Calculated properties

Formula, Symmetry, System, Method, Remark, Substitution energy [eV]
Pb7S3Se4, No. 8, "Cl_Se (site 1 of 4), sublattice concentration 1/12", HSE06, doubtful: it includes the strain energy of another functional's geometry, -0.1
YAg5, No. 216, "Zn_Ag (6-fold site), sublattice concentration 1/20", r2SCAN+SOC, doubtful: it includes the strain energy of another functional's geometry, -0.4
AgZnGa, No. 156, "Ge_Ga, sublattice concentration 1/9", LDA, doubtful: it includes the strain energy of another functional's geometry, 0.4
TaNb2N3, P-3m1, "Bi substituting for Nb (site 1 of 2), 1 in 16", r2SCAN+SOC, -, 7.4
Ca2AuGa, No. 225, "Si_Ga, sublattice concentration 1/8", PET-OMat-S (machine-learned potential), -, 0.1
hexagonal tantalum diboride, -, "Au_Ta, sublattice concentration 1/24", PET-MAD-S 1.6 (machine-learned potential), doubtful, 4.8
LaIr2SnSb, No. 67, "Ga_Sn, sublattice concentration 1/6", r²SCAN, -, -0.2
Cu2CdSnSSe3, No. 8, "Cl_Se (site 2 of 2), sublattice concentration 1/12", HSE06, doubtful: it includes the strain energy of another functional's geometry, 0.4
Ag2HgI4, P-42m, "Au substituting for Hg, 1 in 4", GGA-PBEsol, -, 1.2
Ga2Se2Te, No. 109, "As_Te, sublattice concentration 1/6", LDA, doubtful: it includes the strain energy of another functional's geometry, 1.5
YAuAl, No. 62, "Cd_Au, sublattice concentration 1/8", r2SCAN+SOC, doubtful: it includes the strain energy of another functional's geometry, 1.6
K2NiF4-type SRO214, -, "Sc_Ru, sublattice concentration 1/5", HSE06, "doubtful: the cells may be in different spin or electronic states, so their differences needn't come from the stated change", -7.1
CaAg5F8, No. 82, "Cl_F (2-fold site), sublattice concentration 1/16", r²SCAN, -, 1.1
β-HgS, F-43m, "Bi substituting for S, 1 in 16", LDA, doubtful: it includes the strain energy of another functional's geometry, 1.8
ZrPdSi, No. 62, "Cd_Pd, sublattice concentration 1/8", PET-OMat-S (machine-learned potential), -, 2.1
BaPtZn, No. 194, "In_Zn, sublattice concentration 1/12", MS-B86bl, doubtful: it includes the strain energy of another functional's geometry, 0.1
SrNbNO2, No. 99, "Ba_Sr, sublattice concentration 1/8", PET-OMAD-S (machine-learned potential), -, 0.2
Ge2N2O, No. 8, "Sn_Ge, sublattice concentration 1/12", LDA, doubtful: it includes the strain energy of another functional's geometry, 1.0
A15 V3Co, -, "Ge_V, sublattice concentration 1/24", BEEF-vdW, -, -0.1
Ba3Sb2O, No. 55, "Pb_Sb (site 2 of 2), sublattice concentration 1/16", GGA-PBEsol, doubtful, 1.2
ZrTiMoCu, No. 216, "Cr_Ti, sublattice concentration 1/8", GGA-PBEsol, doubtful, 1.4
Sc2GeSb2Te7, No. 164, "Se_Te (next to 3 Sc), sublattice concentration 1/21", rVV10, -, -0.7
cubic tin(IV) oxide, No. 205, "Ir_Sn, sublattice concentration 1/8", vdW-DF2, -, 2.6
Ba2Ag3GaSn4, No. 115, "Cd_Ag (4-fold site), sublattice concentration 1/12", HSE06, -, -0.2
Ti2ZnN, No. 194, "P_N, sublattice concentration 1/8", HSE06, -, 3.5
K2BaThS4, No. 10, "Br_S (next to 2 Ba, 3 K and 1 Th), sublattice concentration 1/16", PET-OMat-S (machine-learned potential), -, 0.0
BaTaRuAs2, No. 119, "Sb_As, sublattice concentration 1/10", PET-OMat-S (machine-learned potential), -, 0.8
Ga4Al3N7, Cm, "Zn substituting for Ga (site 4 of 4), 1 in 8", GAM, doubtful: it includes the strain energy of another functional's geometry, 2.6
hafnium trisulphide, No. 11, "Ga_Hf, sublattice concentration 1/8", MACE-MPA-0+D3(BJ) (machine-learned potential), -, 4.6
Ga3Al3P4As2, No. 115, "Sn_Ga (next to 4 As), sublattice concentration 1/12", r²SCAN, -, 1.9
wolframite indium orthotantalate, No. 13, "Mo_Ta, sublattice concentration 1/4", BEEF-vdW, doubtful: it includes the strain energy of another functional's geometry, 3.9
Nb2Ru6B, No. 225, "Ti_Nb, sublattice concentration 1/8", PET-OMat-S (machine-learned potential), -, -0.2